Simulation summary

Task: estimate the DFT-r2SCAN result for Cu2Al2SO3 (space group Cm).
Answer: crystal density 4.820 g/cm3, average nearest-neighbor distance 1.940 Å, cell parameter a 11.62 Å, cell parameter along the b axis 3.020 Å, unit-cell edge length c 5.135 Å and cell angle beta (conventional cell) 93.44 deg